First-principles data

CsB3O5 (P212121, No. 19), at 300 kelvin
functional: r2SCAN
LTC along the b-axis: 2.0 W/m·K

Y3VO5(OH)3 (P21/m, No. 11), at 300 kelvin
functional: r2SCAN+U
κL,a: 4.7 W/m·K
LTC along the b-axis: 2.9 W/m·K
c-axis phonon thermal conductivity kph: 4.2 W/m·K

RbCr(SO4)2 (P-3, No. 147), at 600 kelvin
functional: r2SCAN+U
phononic part of the thermal conductivity: 1.5 W/m·K
lattice thermal conductivity without isotope scattering: 1.5 W/m·K
phonon thermal conductivity κph in grains of size 100 nm: 1.4 W/m·K
lattice thermal diffusivity αL: 0.58 mm²/s
heat-capacity-weighted anharmonic linewidth (% of frequency): 5.4

CuCrF6 (R-3), at 600 K
functional: r2SCAN+U
κL,a: 5.4 W/m·K
LTC along the b-axis: 5.4 W/m·K
c-axis phonon thermal conductivity kph: 8.2 W/m·K

CsErP2O7 (P21/c), at 300 K
functional: r2SCAN
phononic part of the thermal conductivity: 0.96 W/m·K
lattice thermal conductivity without isotope scattering: 0.96 W/m·K
lattice thermal diffusivity αL: 0.56 mm²/s
heat-capacity-weighted anharmonic linewidth (% of frequency): 2.8

CaTa2O6 (P42/mnm, No. 136), at 300 kelvin
functional: r2SCAN
phononic part of the thermal conductivity: 4.0 W/m·K
lattice thermal conductivity without isotope scattering: 4.0 W/m·K
phonon thermal conductivity κph in grains of size 100 nm: 3.4 W/m·K
lattice thermal diffusivity αL: 1.6 mm²/s
heat-capacity-weighted anharmonic linewidth (% of frequency): 4.7

Ca3Mo2Si3O12 (Ia-3d, No. 230), at 600 kelvin
functional: r2SCAN+U
phononic part of the thermal conductivity: 3.5 W/m·K
lattice thermal conductivity without isotope scattering: 3.5 W/m·K
phonon thermal conductivity κph in grains of size 100 nm: 3.0 W/m·K
lattice thermal diffusivity αL: 1.1 mm²/s
constant-volume heat capacity: 3.19 MJ/(m³ K)
heat-capacity-weighted anharmonic linewidth (% of frequency): 2.4

Ni2O(SO4) (C2/m, No. 12), at 300 kelvin
functional: r2SCAN+U
LTC along the b-axis: 2.5 W/m·K

Cu6CrO8 (Pm-3, No. 200), at 300 kelvin
functional: r2SCAN+U
phononic part of the thermal conductivity: 15 W/m·K
lattice thermal conductivity without isotope scattering: 15 W/m·K
phonon thermal conductivity κph in grains of size 100 nm: 8.7 W/m·K
lattice thermal diffusivity αL: 4.8 mm²/s
constant-volume heat capacity: 3.09 MJ/(m³ K)
heat-capacity-weighted anharmonic linewidth (% of frequency): 2.6

Ca3Ge3Mo2O12 (Ia-3d), at 600 K
functional: r2SCAN+U
phononic part of the thermal conductivity: 3.2 W/m·K
lattice thermal conductivity without isotope scattering: 3.2 W/m·K
phonon thermal conductivity κph in grains of size 100 nm: 2.7 W/m·K
lattice thermal diffusivity αL: 1.0 mm²/s
constant-volume heat capacity: 3.09 MJ/(m³ K)
heat-capacity-weighted anharmonic linewidth (% of frequency): 2.9

Sn3W(PO4)6 (R3, No. 146), at 300 kelvin
functional: r2SCAN
phononic part of the thermal conductivity: 1.4 W/m·K
lattice thermal conductivity without isotope scattering: 1.4 W/m·K
phonon thermal conductivity κph in grains of size 100 nm: 1.2 W/m·K
lattice thermal diffusivity αL: 0.73 mm²/s
heat-capacity-weighted anharmonic linewidth (% of frequency): 2.5

RbLi2Ga2(BO3)3 (P2/c, No. 13), at 600 kelvin
functional: r2SCAN
κL,a: 1.4 W/m·K
LTC along the b-axis: 1.6 W/m·K

kieserite-type CoSeO4·H2O, at 300 kelvin
functional: r2SCAN+U
κL,a: 4.7 W/m·K
LTC along the b-axis: 4.0 W/m·K
c-axis phonon thermal conductivity kph: 4.0 W/m·K

BaCaP4O12 (P21/c), at 300 K
functional: r2SCAN
κL,a: 1.6 W/m·K
LTC along the b-axis: 0.75 W/m·K
c-axis phonon thermal conductivity kph: 1.0 W/m·K